## NaTeAsO5 [P-1]
DFT-r2SCAN results
formation energy from the elements: -1.49 eV atom⁻¹

## ordered Mg0.5Zn0.5FePd6 [I4/mmm]
DFT-r2SCAN results
remark: doubtful: it includes the strain energy of another functional's geometry
formation energy from the elements: -0.27 eV atom⁻¹

## Ga2Ge2La [P-3m1]
BEEF-vdW results
remark: doubtful: it includes the strain energy of another functional's geometry
formation energy from the elements: -0.41 eV atom⁻¹

## NbSn [Cmcm]
r2SCAN+SOC results
remark: doubtful: it includes the strain energy of another functional's geometry
formation energy from the elements: -0.10 eV atom⁻¹

## BrH4Sb [P4/nmm]
rev-vdW-DF2 results
formation energy from the elements: 0.08 eV atom⁻¹

## CaCl2Cs2I2 [I4/mmm]
DFT-r2SCAN results
formation energy from the elements: -2.16 eV atom⁻¹

## NiCu4Al2 [Cm]
DFT-PBEsol results
formation energy from the elements: -0.22 eV atom⁻¹

## GeIrSe [P21]
PET-OMAD-S (machine-learned potential) results
formation energy from the elements: -0.44 eV atom⁻¹

## KCaBrI2 [P21/m]
SCAN+rVV10 results
remark: doubtful: it includes the strain energy of another functional's geometry
formation energy from the elements: -2.07 eV atom⁻¹

## ZrTiNi2InSb [Fdd2]
DFT-HSE06 results
formation energy from the elements: -0.64 eV atom⁻¹

## AlCuIrNb [F-43m]
DFT-r2SCAN results
formation energy from the elements: -0.57 eV atom⁻¹

## AlCo3Nb2 [P63/mmc]
optB88-vdW results
remark: doubtful: it includes the strain energy of another functional's geometry
formation energy from the elements: -0.31 eV atom⁻¹

## ordered AlSb0.375P0.625 [C2]
SevenNet-0 (machine-learned potential) results
formation energy from the elements: -0.36 eV atom⁻¹

## PdSnZr [P63/mmc]
r2SCAN+D3(BJ) results
formation energy from the elements: -0.74 eV atom⁻¹

## CaIn6Pd6 [Immm]
PET-MAD-S 1.6 (machine-learned potential) results
formation energy from the elements: -0.59 eV atom⁻¹

## CrMo8 [I4/mmm]
DFT-PBEsol results
formation energy from the elements: 0.03 eV atom⁻¹